DFT results

Compound; System; Functional; Remark; ΔE relative to wurtzite [meV per formula unit]
Zn/Ge co-doped zinc-blende AlN (25% Zn and 25% Ge, as fractions of cation sites); zero stress, one Al24Zn12Ge12N48 special quasirandom structure (SQS); DFT-LDA; not checked against measurements; 5.1